Simulation summary

With r2SCAN+rVV10, we obtain for the band of the O-H stretch of hydrogen-bonded OH bonded to two Al (one mode per cell) at the reacting site before the step Ru(dmbd)(CO)3 → Ru(dmbd)(CO)2* + CO (dmbd = 2,3-dimethylbutadiene) on α-Al2O3(0001) (hydroxylated, bridging OH: 15.3 nm⁻²) (simulation cell of 1.4 nm²) (remark: such values missed their lab check in r2SCAN+rVV10) a harmonic wavenumber of 3584 cm-1 and a harmonic wavenumber with D in place of H of 2609 cm-1.
Calculations on the band of the antisymmetric Mo-O stretch of O bonded to Mo (mixed with the bend of OH bonded to Si; one mode per cell) at the reacting site after the step O-H* + MoO2Cl2 → O-MoO2Cl* + HCl on OH–Si(111) with one OH on every atop site (simulation cell of 1.2 nm²) with rev-vdW-DF2 (remark: not checked against measurements; an idealized termination; the product may have lower forms) yield an infrared intensity (per cell, field normal to the surface) of 1.7 km/mol.
Calculations on B substituting for Si, plus added H, near the SiO2/Si(001) interface in structural model 3 (located in Si, interface 1 at a distance of 1.8 Å) with r²SCAN (remark: one site in one model; the passivant doesn't stay bonded at the defect; its depth differs with its charge; this method missed its lab check) yield a Si-H bond length (charge state 0) of 1.462 Å, a harmonic Si-H stretch wavenumber (charge state 0) of 2330 cm-1, an anharmonic Si-H stretch wavenumber (charge state 0) of 2267 cm-1, a harmonic Si-D stretch wavenumber (charge state 0) of 1676 cm-1 and an anharmonic Si-D stretch wavenumber (charge state 0) of 1644 cm-1.
With r²SCAN, we obtain for an O-vacancy defect close to the Al2O3-on-InAs(001) interface (InAs termination: In) (1.8 Å into the amorphous Al2O3 from interface 2, the lower cation-terminated (001) face of InAs against Al2O3, at a site bonded to 3 Al, Fermi level at the VBM of InAs, against O2 molecules) (remark: one site in one model; the defect moves or rebonds away from this site; not converged with the cell's size; a lower structure may be missing; not checked against measurements) a formation energy (charge +2) of 1.54 eV.
Calculations on the reaction 48/5 Ti5Si3(s) + Ti(N(CH3)2)2Cl2(g) → 36/5 Ti5Si4(s) + TiCl2(s) + 6 TiH2(s) + 4 TiC(s) + 2 TiN(s) with RPBE//rev-vdW-DF2 (remark: this method missed its lab check, putting depositions too far uphill) yield an electronic reaction energy of -8.18 eV, a reaction free energy with each gas at 1 bar (200 °C) of -6.87 eV, a reaction free energy with each gas at 1 bar (300 °C) of -6.40 eV and a reaction free energy with each gas at 1 bar (400 °C) of -5.92 eV.
Calculations on interstitially incorporated Ir in amorphous Zn2SiO4 (q = +1, midgap Fermi level, mean over the most stable site in each supercell) with DD-PBE0 on r2SCAN geometries (remark: not checked against measurements; a learned potential made the glass) yield a solution energy (against a free Ir atom) of -4.70 eV.
Calculations on N diffusion along the Σ3 (111)[1-10] symmetric tilt grain boundary in bcc W with GGA-PBEsol (remark: the same calculation in r2SCAN missed its lab check) yield a migration barrier of the interstitial N (along [1-10]) of 2.48 eV and a migration barrier of the interstitial N (along [11-2]) of 2.48 eV.
Calculations on the ligand redistribution SnCl2(g) + BBr3(g) → SnBrCl(g) + BBr2Cl(g) with transition-state theory with Eckart tunneling on PW6B95-D3(BJ)//ωB97X-D3(BJ) (remark: not checked against measurements; overstated, as the saddle lies below the reactants) yield a log10 of the rate constant in cm³ molecule⁻¹ s⁻¹ (100 °C, high-pressure limit) of -12.9, a log10 of the rate constant in cm³ molecule⁻¹ s⁻¹ (200 °C, high-pressure limit) of -13.4, a log10 of the rate constant in cm³ molecule⁻¹ s⁻¹ (300 °C, high-pressure limit) of -13.6 and a log10 of the rate constant in cm³ molecule⁻¹ s⁻¹ (400 °C, high-pressure limit) of -13.8.
Calculations on a Be atom occupying a Si lattice site in 3C-SiC (3C polytype, charge -1, spin 1/2, about C3v symmetry, nucleus: Si with 4 C at 1.86 to 1.90 Å, 4.87 Å from the atom with the most spin, mean of 3 alike) with HSE yield a net spin on the atom (in its Voronoi cell) of 0.007 electrons, a net s spin on the atom (in its PAW sphere) of 0.001 electrons, a net p spin on the atom (in its PAW sphere) of 0.004 electrons and a net d spin on the atom (in its PAW sphere) of 0.002 electrons.
With r²SCAN, we obtain for an O atom (bonded to 1 In and 2 Ga; 2.91 Å from the defect) at interstitial H (charge -1; as a hydroxyl; nearest metals In at 2.6 Å, Zn at 2.6 Å, In at 2.7 Å, Ga at 2.8 Å and Ga at 3.0 Å) in amorphous In-Ga-Zn-O (In:Ga:Zn = 3:2:1) (remark: such values missed their lab check; a learned potential made the glass; it may ionize in a larger cell; metals trap two of the electrons, and in HSE06 such forms are almost never as stable as charge +1) a quadrupole coupling C_Q of ¹⁷O of 4.34 MHz and a field-gradient asymmetry η of 0.01.
With r2SCAN+rVV10//rev-vdW-DF2, we obtain for the reaction ZrCpCl3(g) + 35/2 Al(CH3)3(g) → ZrAl3(s) + 23/2 AlCp(g) + 3 AlCl(g) + 105/2 H2(g) (remark: this method missed its lab check, putting depositions too far uphill) an electronic reaction energy of 50.32 eV, a reaction free energy with each gas at 1 bar (200 °C) of 20.39 eV, a reaction free energy with each gas at 1 bar (300 °C) of 15.88 eV and a reaction free energy with each gas at 1 bar (400 °C) of 11.30 eV.
Calculations on the process HCl + Se(GeH3)(GeH2OH) → SeH(GeH3) + GeH2Cl(OH) in the aqueous phase (undissociated species, c = 1 mol/L, pure H2O as implicit solvent only) with PBE0-D3(BJ)/SMD//B3LYP-D4 (remark: checked against only a few measurements) yield a Gibbs energy of reaction at 25 °C of -19.9 kJ/mol.
Calculations on azabenzene on bare ZrN(100) (adsorbed as the whole molecule, 0.73 per square nanometre) with rev-vdW-DF2 (remark: the same calculation in r2SCAN+rVV10 missed its lab check) yield an adsorption energy (negative if bound) of -1.83 eV.
Calculations on EtOH adsorbed on fluorinated wurtzite ZnO(0001), with 5.6 bridging F per nm² (adsorbed as the whole molecule, 0.92 per square nanometre) with ωB97M-V//r2SCAN+rVV10 (remark: not checked against measurements; the slab has an unscreened polarization field; a bond of the surface opens) yield an adsorption energy (negative if bound) of -1.31 eV.
With harmonic transition-state theory on r2SCAN+rVV10//rev-vdW-DF2, we obtain for the dissociation of adsorbed IrH(CO)4 into adsorbed Ir(CO)4 and H on NH-precovered Ir(111) (5.8 NH per nm²) (A = 1.03 nm²) (remark: the same calculation in rev-vdW-DF2 missed its lab check on clean surfaces' barriers; the layer rearranges into a higher form than its reference, and a lower one may exist; an adsorbed state may be short-lived; may be too fast, as any rise to the separated fragments isn't counted) a log10 of the forward rate constant in s⁻¹ (200 °C) of 12.1, a log10 of the forward rate constant in s⁻¹ (300 °C) of 12.3 and a log10 of the forward rate constant in s⁻¹ (400 °C) of 12.5.
Calculations on the complex formed by a Ge atom occupying an Y lattice site and a Ge atom occupying an Y lattice site in cubic Y2O3 [Ia-3] (charge 0, on the Y site with 6 O at 2.25 to 2.33 Å and the Y site with 6 O at 2.28 Å, atom: Ge with 4 O at 1.77 to 1.82 Å, part of the defect) with r2SCAN ΔSCF (remark: such values missed their lab check) yield a core-level Ge 2p binding-energy shift (relative to Ge on Y's site at charge +1) of -0.41 eV, an initial-state part of the Ge 2p shift (relative to Ge on Y's site at charge +1) of -0.43 eV and a final-state (screening) part of the Ge 2p shift (relative to Ge on Y's site at charge +1) of 0.02 eV.
With GGA-PBEsol, we obtain for a 4-atom In cluster on hydroxylated monoclinic HfO2(-111), with 2.3 terminal OH and 2.3 bridging OH per nm² (lowest form found, unreacted with the surface) (remark: the same calculation in r2SCAN+rVV10 missed its lab check) a binding energy per atom against isolated adatoms (positive if bound) of 0.41 eV, an energy to detach one atom as an isolated adatom of 0.70 eV, a binding energy per atom against free atoms (positive if bound) of 1.82 eV and an energy to split into adsorbed clusters of 2 and 2 atoms of 0.66 eV.
Calculations on a B vacancy defect in cubic BN (total magnetic moment 3 μB for q = 0 and 2 μB for q = -1) with HSE (remark: such values missed their lab check) yield a relaxation energy (charge 0, from the geometry of charge -1) of 0.46 eV, a Huang Rhys factor (charge 0, from the geometry of charge -1) of 3.8, an effective phonon energy (charge 0, along the 0/-1 configuration coordinate) of 107 meV, a relaxation energy (charge -1, from the geometry of charge 0) of 0.49 eV, a Huang Rhys factor (charge -1, from the geometry of charge 0) of 3.8 and an effective phonon energy (charge -1, along the 0/-1 configuration coordinate) of 118 meV.
With PBE0-D3(BJ) on r2SCAN+rVV10 geometries, we obtain for the reaction B-O + HBr → B-Br + H-O of one molecule with one B-O bond in borophosphosilicate glass with three B and two P to 14 Si (modelled as Si28B6P4O75) (at one 1.37 Å bond picked for a low transition state, with the attacked B bonded to 3 O, and the leaving O to 1 B and 1 Si at an angle of 118° to the bond) (remark: the same calculation in r2SCAN+rVV10 missed its lab check on reaction energies; the glass is a bond-switching model; the attacked bond doesn't fully break) a reaction energy (from the free gas and the empty glass, negative if favourable) of 0.41 eV.
With LAK + defect scattering theory, we obtain for an added Al atom in CuAl [C2/m] (on the Cu sublattice, displacing the host Cu, monoclinic cell with β = 125°) (remark: not checked against measurements; less reliable, as a host atom has left its site) a residual resistivity in the dilute limit (averaged over directions) of 6.65 μΩ cm per at.%.
Calculations on a Fe atom occupying an Al lattice site in ordered In0.25Al0.75As [P-43m] (ordered compound, μi set to the pure elements) with rev-vdW-DF2 with HSE06 band edges (remark: not checked against measurements) yield a formation energy with Fermi level in mid gap of 2.23 eV and a most stable charge with Fermi level in mid gap of -1 e.
Calculations on gaseous Te(OiPr)2 (name: diisopropoxotellurium) with ωB97X-D3(BJ) yield a zero-point energy of 5.380 eV.
With r2SCAN+rVV10, we obtain for (2×1)-reconstructed Ge(100) with one H on every dimer atom after H→F exchange of 4.7 per nm² (cell area 1.28 nm²) (remark: from a provisional projection) a mean ICOHP of the intact back bonds to Ge before the modification (surface Ge bonded to 1 F of the added atoms) of -5.08 eV and a mean ICOHP of the intact back bonds to Ge after the modification (surface Ge bonded to 1 F of the added atoms) of -5.14 eV.
Calculations on In on Si's site in TiSi [Pnma] with RPBE on r2SCAN geometries (remark: not checked against measurements) yield a solution energy (against bulk In and bulk Si) of 2.36 eV.
With HSE06 on r2SCAN geometries, we obtain for an O atom (bonded to 2 Ga and 1 Zn; 2.80 Å from the defect) at an O vacancy holding one H (charge -1; as H on metal; the missing O was bonded to 1 Ga and 3 Zn; nearest metals Zn at 1.7 Å, Ga at 1.8 Å, Zn at 2.1 Å, Zn at 2.1 Å and Ga at 3.4 Å) in amorphous In-Ga-Zn oxide (In:Ga:Zn = 1:3:6) (remark: such values missed their lab check; a learned potential made the glass; it may ionize in a larger cell; metals trap two of the electrons, and in HSE06 such forms are almost never as stable as charge +1) a quadrupole coupling C_Q of ¹⁷O of 5.46 MHz.
With HSE06 on r2SCAN geometries, we obtain for a Zn atom (bonded to 5 O; 3.25 Å from the defect) at interstitial H (charge -1; as a hydroxyl; nearest metals Zn at 2.4 Å, Zn at 2.4 Å, Ga at 2.5 Å, Zn at 2.9 Å and Zn at 3.1 Å) in amorphous Ga-Zn oxide (Ga:Zn = 1:2) (remark: such values missed their lab check; a learned potential made the glass; metals trap two of the electrons, and in HSE06 such forms are almost never as stable as charge +1; includes a lasting rearrangement of the glass) a quadrupole coupling C_Q of ⁶⁷Zn of -11.4 MHz.
Calculations on Sc-terminated ScSi(010) with one Sc atom in the surface plane replaced by H (axes c < a < b, H sits at the side of the vacancy, whose formation is included) with RPBE on rescaled rev-vdW-DF2 geometries (remark: the same calculation in rev-vdW-DF2 missed its lab check on pure metals) yield a substitution energy (H taken from gaseous ½ H2, Sc returned to solid Sc) of 1.98 eV and a segregation energy (from the like site 4.8 Å deep, negative if this site is favored) of -1.06 eV.
Calculations on the reaction Si-C + HCl → Si-Cl + H-C of one molecule with one Si-C bond in Si40C44H60 model of a-SiC:H at 42 at% H (mean value for 3 representative bonds) with PBE0-D3(BJ) on r2SCAN+rVV10 geometries (remark: the same calculation in r2SCAN+rVV10 missed its lab check on reaction energies; the glass is a bond-switching model; many such bonds gave no path) yield a reaction energy (from the free gas and the empty glass, negative if favourable) of 0.72 eV.
With HSE06 ΔSCF on r2SCAN+rVV10 geometries, we obtain for a Hf atom (bonded to 4 N, and to O of the surface) of intact adsorbed Hf(NMe2)4 on AlN(10-10) with one OH on each surface Al atom and one H on each surface N atom (1.08 nm⁻² coverage) (remark: its lab check passed, but had no case like this; the surface is metastable, as it has a lower form; its calibration, in a metal, may not carry over; at best metastable, as a reacted form is lower; less sure for a transition metal in a compound) a core-level Hf 4f7/2 binding energy (from the vacuum level of the adsorbate-free surface, calibrated to one measured line) of 19.44 eV.
Calculations on the SiF3-NHSiH3 cluster model of silicon nitride at the third transition state of Si–N cleavage by OH⁻(aq) (4 further explicit waters, etchant at 1 mol/L, associative path; at this point: H transfer) with B3LYP-D4/C-PCM yield a Si-N distance (bond to the leaving group) of 1.998 Å and a magnitude of the imaginary frequency of 694 cm-1.
Calculations on the transition state of the gas-phase abstraction AlH(CH3)2 + CF3 → Al(CH3)2 + CHF3 (doublet path) with ωB97X-D3(BJ) yield a net spin population on the first reactant's atoms of 0.51.
Calculations on the Cl_O defect in a-In-Ga-Zn-O with a cation ratio of In:Ga:Zn = 3:1:1 (O site, d(Ga–O) = 1.85, 1.95 Å and d(In–O) = 2.16 Å in the defect-free cell) with HSE06 (relaxed in HSE06) (remark: a learned potential made the glass; not checked against measurements; one site in one model) yield a Fermi level, counted upwards from the conduction band minimum, at which the ion takes two electrons and parts into a neutral O vacancy and a distant ion (charge +1) of 1.17 eV.